Crystal & System & Method & Remark & Result \\
\hline
polar orthorhombic (Pca21) ZrO2 with Mg on 3.12% of the cation sites and compensating vacancies on 1.56% of the O sites & (111) film at -3% biaxial strain, one quasi-random Zr31MgO63 cell & r2SCAN+rVV10 & - & Mg effective coordination number 5.5; d_mean(Mg), bond length 2.072 Å; Zr effective coordination number 6.7; d_mean(Zr), bond length 2.122 Å; O effective coordination number 3.4; d_mean(O), bond length 2.121 Å \\
polar orthorhombic (Pca21) HfO2 with Mg on 6.25% of the cation sites and compensating vacancies on 3.12% of the O sites & (001) film at 0% biaxial strain, one quasi-random Hf30Mg2O62 cell & r2SCAN+rVV10 & - & Mg effective coordination number 5.1; d_mean(Mg), bond length 2.073 Å; Hf effective coordination number 6.6; d_mean(Hf), bond length 2.125 Å; O effective coordination number 3.4; d_mean(O), bond length 2.122 Å \\
polar orthorhombic (Pca21) Hf0.5Zr0.5O2 with Mg on 3.12% of the cation sites and compensating vacancies on 1.56% of the O sites & (001) film at -1% biaxial strain, one quasi-random Zr16Hf15MgO63 cell & r2SCAN+rVV10 & - & Mg effective coordination number 5.6; d_mean(Mg), bond length 2.102 Å; Hf effective coordination number 6.7; d_mean(Hf), bond length 2.120 Å; Zr effective coordination number 6.7; d_mean(Zr), bond length 2.135 Å \\
tetragonal (P42/nmc) Hf0.5Zr0.5O2:Mg with Mg at a cation-site fraction of 6.25% and compensating V_O at an O-site fraction of 3.12% & clamped to the polar phase's (111) plane at +2% biaxial strain, in its own lowest orientation, one quasi-random Hf15Zr15Mg2O62 cell & r2SCAN+rVV10 & the tetragonal cell is distorted, and is tetragonal only on average & Mg effective coordination number 4.9; d_mean(Mg), bond length 2.055 Å; Hf effective coordination number 6.5; d_mean(Hf), bond length 2.131 Å; Zr effective coordination number 6.8; d_mean(Zr), bond length 2.163 Å \\
polar orthorhombic (Pca21) HfO2 with Mg on 3.12% of the cation sites and compensating vacancies on 1.56% of the O sites & clamped to the polar phase's (001) plane at +3% biaxial strain, in its own lowest orientation, one quasi-random Hf31MgO63 cell & r2SCAN+rVV10 & - & Mg effective coordination number 5.0; d_mean(Mg), bond length 2.090 Å; Hf effective coordination number 6.5; d_mean(Hf), bond length 2.136 Å; O effective coordination number 3.3; d_mean(O), bond length 2.135 Å \\
SrHfO3 (perovskite, 8 f.u.) with 1 Mg-for-Hf and 2 Nb-for-Hf substitutions & lowest arrangement found, stress-free, space group P-1 & r2SCAN+rVV10 & not checked against measurements & effective coordination number (ECoN) of Mg 5.9; maximum magnesium offset with respect to its site in the ideal structure 0.00 Å; average bond length at the Nb sites 1.988 Å; shortest Nb–ligand distance 1.949 Å; effective coordination number (ECoN) of Nb 6; maximum niobium offset with respect to its site in the ideal structure 0.00 Å \\
rutile-type TiO2 with 1 substitutional Mg on the Ti sublattice and 2 interstitial H per 16-formula-unit cell & lowest arrangement found, stress-free, space group P-1 & r2SCAN+rVV10 & not checked against measurements; the rutile cell can't hold a distortion that may lower it & effective coordination number (ECoN) of Mg 6; maximum magnesium offset with respect to its site in the ideal structure 0.00 Å; maximum oxygen offset with respect to its site in the ideal structure 0.26 Å; average bond length at the H sites 0.979 Å; shortest H–ligand distance 0.979 Å; effective coordination number (ECoN) of H 1 \\
perovskite SrTiO3 with 1 Mg for Ti and 2 Ta for Ti in 8 formula units & lowest arrangement found, stress-free, space group P1 & r2SCAN+rVV10 & not checked against measurements; its symmetry isn't settled & effective coordination number (ECoN) of Mg 6; maximum magnesium offset with respect to its site in the ideal structure 0.02 Å; average bond length at the Ta sites 1.973 Å; shortest Ta–ligand distance 1.932 Å; effective coordination number (ECoN) of Ta 5.9; maximum tantalum offset with respect to its site in the ideal structure 0.02 Å \\
wurtzite Al0.75Sc0.25N with 8.33% Mg and 8.33% Si on the cation sublattice & stress-free, one quasi-random Al28Sc12Si4Mg4N48 cell & r2SCAN+rVV10 & - & Mg effective coordination number 4.0; d_mean(Mg), bond length 2.058 Å; N effective coordination number 3.6; d_mean(N), bond length 1.917 Å \\
anatase TiO2 with 1 Mg for Ti and 2 F for O in 8 formula units & lowest arrangement found, stress-free, space group Cm & r2SCAN+rVV10 & not checked against measurements & effective coordination number (ECoN) of Mg 5.8; maximum magnesium offset with respect to its site in the ideal structure 0.02 Å; maximum oxygen offset with respect to its site in the ideal structure 0.12 Å; maximum fluorine offset with respect to its site in the ideal structure 0.07 Å \\
layered hexagonal ZnO doped with 66.7 cat% Mg, held flat & clamped to the wurtzite phase's (0001) plane at +2% biaxial strain, one quasi-random Mg32Zn16O48 cell & r2SCAN+rVV10 & - & Mg effective coordination number 4.4; d_mean(Mg), bond length 1.969 Å; Zn effective coordination number 4.0; d_mean(Zn), bond length 1.965 Å; O effective coordination number 4.2; d_mean(O), bond length 1.969 Å \\
polar o-ZrO2 co-doped on the cation sublattice with Mg (3.12%) and Mo (3.12%) & stress-free, one quasi-random Zr30MgMoO64 cell & r2SCAN+rVV10 & - & Mg effective coordination number 6.2; d_mean(Mg), bond length 2.164 Å; Zr effective coordination number 6.7; d_mean(Zr), bond length 2.142 Å; Mo effective coordination number 6.0; d_mean(Mo), bond length 1.956 Å \\
layered hexagonal (held flat) ZnO with Mg on 50% of the cation sites, with the dopants confined to every second basal plane & stress-free, Zn24Mg24O48 cell & r2SCAN+rVV10 & - & Mg effective coordination number 4.8; d_mean(Mg), bond length 2.039 Å; Zn effective coordination number 4.8; d_mean(Zn), bond length 2.039 Å; O effective coordination number 4.8; d_mean(O), bond length 2.039 Å \\
rutile-type TiO2 with 1 substitutional Mg on the Ti sublattice and 2 interstitial H per 8-formula-unit cell & lowest arrangement found, stress-free, space group Cm & r2SCAN+rVV10 & not checked against measurements & effective coordination number (ECoN) of Mg 6; maximum magnesium offset with respect to its site in the ideal structure 0.01 Å; maximum oxygen offset with respect to its site in the ideal structure 0.26 Å; average bond length at the H sites 0.980 Å; shortest H–ligand distance 0.980 Å; effective coordination number (ECoN) of H 1 \\
Be-doped rock-salt MgO (4 Be replacing Mg in 16 formula units) & one quasi-random cell, (111) film clamped to the lattice of NbN, space group P1 & r2SCAN+rVV10 & not checked against measurements; the rock-salt cell is probably only metastable; the rock-salt cell is far from its ideal form; for one orientation of the dopants & effective coordination number (ECoN) of Mg 4.2; maximum magnesium offset with respect to its site in the ideal structure 0.94 Å; maximum oxygen offset with respect to its site in the ideal structure 1.22 Å \\
rock-salt MgO with 2 Sr for Mg in 16 formula units & one quasi-random cell, stress-free, space group Fmmm & r2SCAN+rVV10 & not checked against measurements & effective coordination number (ECoN) of Mg 5.8; maximum magnesium offset with respect to its site in the ideal structure 0.12 Å; maximum oxygen offset with respect to its site in the ideal structure 0.27 Å \\